Simulation summary

crystal	space group	case	method	remark	result
Na interstitial in a-TeO2	-	charge: +1, configurational average over supercells	DD-PBE0 on r²SCAN geometries	not checked against measurements; a learned potential made the glass	energy barrier to migrate 10 Å from the most stable site 1.22 eV
NiSi(010) (clean surface, Pnma indexing, b = shortest axis)	-	O atom (bonded to H and C, and to Ni of the surface) of intact adsorbed EtCOOH, θ = 0.89 nm⁻²	r²SCAN ΔSCF on r²SCAN+rVV10 geometries	its lab check passed, but had no case like this; the thin slab distorts; the surface is metastable, as it has a lower form; at best metastable, as a reacted form is lower; a bond of the surface opens	O 1s core-electron binding energy (CEBE) from EF on a scale anchored to one measured line 532.33 eV
aqueous cleavage of the Ti-N bond of Ti(OOH)(OH)2-NHTi(OH)3 (a cluster model of titanium nitride in peroxide) by HO2⁻ (keeping its O-O bond)	-	3 additional explicit H₂O, etchant at 1 mol L⁻¹, path starting with binding of the new group at the metal center	LC-ωPBE-D3(BJ)/SMD//B3LYP-D4	this method missed its lab check; includes the metal's uptake of water; the metal may hold too few waters; forms with a further bridge, which can be much lower, were left out	Gibbs free energy of the reactant complex relative to the separated reactants at 25 °C -40.5 kJ mol⁻¹; free energy of intermediate 1 (bond not yet cleaved, new ligand other than water bound to the metal) at 25 °C with respect to the separated reactants -33.0 kJ mol⁻¹; TS2 free energy vs. free reactants (2 H transfers, 25 °C) -9.9 kJ mol⁻¹; free energy of intermediate 2, with the bond unbroken and a new non-aqua ligand on the metal centre, relative to the isolated reactants at 25 °C -49.4 kJ mol⁻¹; ΔG(TS3) vs. separated reactants (Ti–O formation, H transfer, 25 °C) -40.7 kJ mol⁻¹; G(INT3) − G(separated reactants) at 25 °C with the bond intact and a new non-water group bound to the metal -63.8 kJ mol⁻¹
clean (110) surface of molybdenum	-	reaction Hf(NMe2)4 → Hf(NMe2)3* + NMe2* (Hf(NMe2)4 = tetrakis(dimethylamido)hafnium) at a full inhibitor layer of butanethiol (bound by BuSH → C4H9S* + ½ H2; 5.9 per nm²), surface cell area 1.54 nm², p = 10 Pa	transition-state theory on optB88-vdW//r²SCAN+rVV10	not checked against measurements; a surface atom is drawn up, over an unknown barrier; from a constrained structure, not a true saddle; with estimated vibrations	log10 of the first-order rate constant for reaction of the adsorbed species, in s⁻¹, at 250 °C -60.4
Pt2PbO4	P-1	relaxed using the r2SCAN functional, a the shortest axis and c the longest	r²SCAN + Boltzmann transport with a constant mean free path	this method missed its lab check; the bands' parts of the mean Hall coefficient nearly cancel, so unequal scattering could change even its sign; so anisotropic that a polycrystal's value can lie far from the mean	ordinary Hall coefficient R0 in the weak-field limit at 295 K, averaged over directions (negative for electron-like carriers) 2.38 ×10⁻¹⁰ m³/C
non-crystalline InGaZnO4 carrying 6.9 OH per nm² of surface	-	Al atom (in AlClHO; bonded to O and Cl, and to 2 O of the surface) of the adsorbed product of the step O-AlMeCl* + H2O → O-AlCl(OH)* + CH4 (earlier: AlMe2Cl monomer binds at O-H and loses Me as CH4), θ = 0.86 nm⁻²	PBEsol ΔSCF on r²SCAN+rVV10 geometries	not checked against measurements; one small patch, and a learned potential made the glass; the surface is metastable, as it has a lower form; the product may have lower forms	Al 2p3/2 core-level shift with respect to Al bound to 2 C and Cl in gaseous dimethylaluminum chloride -1.36 eV
clean (110) surface of tungsten	-	tetrakis(dimethylamido)hafnium adsorbed on a full inhibitor layer of trimethoxy(propyl)silane (bound by Si(nPr)(OMe)3 → SiC5H13O2* + CH2O* + ½ H2; 2.0 per nm²), surface cell area 1.48 nm²	transition-state theory on r²SCAN+rVV10	not checked against measurements; the inhibitors move aside, over an unknown barrier; with estimated vibrations	Arrhenius Ea for molecular desorption at 250 °C 0.78 eV; log10 of the pre-exponential factor for molecular desorption in s⁻¹ at 250 °C 19.1; 150 °C rate constant for desorption as the intact molecule, as log10(k/s⁻¹) 9.8; 250 °C rate constant for desorption as the intact molecule, as log10(k/s⁻¹) 11.6; 350 °C rate constant for desorption as the intact molecule, as log10(k/s⁻¹) 12.8
clean Si(001)-(2×1) surface, εxx = εyy = +3.0%	-	reaction C (adatom) + Si (top layer) → C (top layer) + Si (adatom) (incorporation of an adatom), 2.51 nm² supercell	RPBE//r²SCAN+rVV10	not checked against measurements	E_incorp (negative if energetically favourable) -0.57 eV